Au host with Mo solute at T = 900 K
functional: DFT-r2SCAN
Gibbs free energy of grain boundary segregation: -0.110 eV
strongest segregation energy: -0.054 eV
change in crystal volume due to one solute atom: 0.105 Å³

Ti5Si4(001)/rubidium hydride (100)
functional: r²SCAN+rVV10
minimum atom–atom distance between film and substrate: 1.90 Å
interfacial dipole energy: 2.62 eV

MnP-structured nickel germanide (210)/vanadium(110) interface
functional: r²SCAN+rVV10
remark: this method failed its lab check
ideal work of separation (W_sep): 4.04 J/m^2
work of adhesion (lesser of the work of separation and twice the metal surface energy): 4.04 J/m^2
Young's contact angle: 68 deg

Zn0.625Mg0.375O/zinc oxide interface grown on GaN(0001)
functional: HSE06 + SOC
ΔEc (ZnO relative to Zn0.625Mg0.375O): -0.508 eV
calculated band gap Eg of Zn0.625Mg0.375O: 3.332 eV
calculated band gap Eg of ZnO: 2.459 eV

a-HfO2 with a crystalline MoScN2 metal gate
functional: DFT-r2SCAN
remark: a learned potential made the glass
vacuum work function of the separated metal slab: 2.678 eV
work of separation W_sep without relaxation: 1.999 J/m^2

Zr2Ni on AlGaN2(000-1)
functional: DFT-r2SCAN
specific interfacial energy: -1.02 J/m^2

lanthanum oxyfluoride (001) on a LaAsTe(001) substrate
functional: r²SCAN+rVV10 with HSE06 band edges
ΔEv (LaOF relative to LaAsTe): -3.60 eV
ΔEc (LaOF relative to LaAsTe): 2.34 eV

ditantalum silicide (101)/Sm2O2Se(01-11)
functional: r²SCAN+rVV10
minimum atom–atom distance between film and substrate: 2.00 Å
interfacial dipole energy: 0.69 eV

a-Ga0.7Ti0.3O1.65/gallium nitride heterojunction
functional: dielectric-dependent PBE0
remark: a learned potential made the glass
calculated insulator bandgap Eg: 5.225 eV

Cmcm HfTe5(010) on P3121 Te(10-10)
functional: r²SCAN+rVV10
minimum atom–atom distance between film and substrate: 3.45 Å
interfacial dipole energy: -0.11 eV

Pd13Te3(100)/strontium sulfide (100)
functional: r²SCAN+rVV10
remark: this method failed a lab check: work of separation
separation work: 1.16 J/m^2

aluminum nitride/Ga0.125Al0.875N interface grown on GaN(0001)
functional: HSE06 + SOC
remark: this method failed a lab check: barrier for holes
ΔEv (AlN relative to Ga0.125Al0.875N): -0.008 eV

cubic tantalum nitride (100)/BaAgP(10-10) Schottky contact
functional: r²SCAN+rVV10 with HSE06 band edges
remark: this method failed a lab check: a barrier's change between two metals on one substrate
Schottky barrier height for electrons: 0.30 eV
Schottky barrier height for holes: 0.43 eV

iron platinum (100)/tetragonal hafnium oxide (001)
functional: r²SCAN+rVV10
remark: this method failed a lab check: work of separation
separation work: 1.55 J/m^2

a-HfSiO4 with a largely disordered BeNb metal gate, interfacial oxygen 2 nm⁻²
functional: DFT-r2SCAN
remark: a learned potential made the glass
vacuum work function of the separated metal slab: 3.922 eV
work of separation W_sep without relaxation: 2.376 J/m^2

indium monoselenide (0001) [P-6m2]/germanium(111)
functional: r²SCAN+rVV10
minimum atom–atom distance between film and substrate: 3.42 Å

AlGaAs2(100) [zincblende (110)] on an InGaAs2(112) [zincblende (110)] substrate, fit 3
functional: r²SCAN+rVV10 with dielectric-dependent hybrid r²SCAN band edges
remark: not checked against measurements
ΔEv (AlGaAs2 relative to InGaAs2): -0.45 eV
ΔEc (AlGaAs2 relative to InGaAs2): 0.82 eV

P63mc GaN(10-10) on P63mc BeO(0001)A
functional: r²SCAN+rVV10 with HSE06 band edges
ΔEv (GaN relative to BeO): 1.93 eV
ΔEc (GaN relative to BeO): -4.47 eV

Pnma SrHfO3(001) on P-4m2 HgCdTe2(100) [zincblende (110)]
functional: r²SCAN+rVV10 with HSE06 band edges
ΔEv (SrHfO3 relative to HgCdTe2): -2.87 eV
ΔEc (SrHfO3 relative to HgCdTe2): 2.44 eV

cubic germanium telluride (110)/magnesium phosphide (110)
functional: r²SCAN+rVV10
separation work: 0.96 J/m^2
minimum atom–atom distance between film and substrate: 2.45 Å
interfacial dipole energy: 0.74 eV

V on 6H-SiC(0001)
functional: r²SCAN with HSE06 band edges
remark: this method failed its lab check
Schottky barrier height for electrons: 0.74 eV
Schottky barrier height for holes: 2.17 eV

C in place of Ge or Si at the interface of Ge on Si(110), 1.59×10¹⁴ per cm²
functional: DFT-r2SCAN
ΔE vs. main interface site (Ge site, Ge interior): 0.29 eV

trinickel silicide on top of silicon(111), with N segregation
functional: DFT-r2SCAN
specific interfacial energy: 0.38 J/m^2

Ga impurity on the Si site at the interface between C54-phase TiSi2(311) and Si(111), 1.3·10¹⁴ at./cm²
functional: DFT-r2SCAN
remark: the contact is strongly strained; an idealized interface; this method failed its lab check
ΔE vs. main interface site (Si site, Si interior): 1.14 eV
energy at the substitutional site in the sixth Si atomic layer relative to the main interface site: 1.00 eV
energy change on moving the impurity from the main interface site to a substitutional site in the third atomic layer of Si: 0.53 eV
relative energy (Si site in the 2nd Si atomic layer vs. main interface site): 0.00 eV
ΔE vs. main interface site (Si site, atomic layer 1 of Si): 0.11 eV
−E_seg for a dopant on the Si site in bulk C54-TiSi2, with E_seg = E(main interface site) − E(bulk): 0.74 eV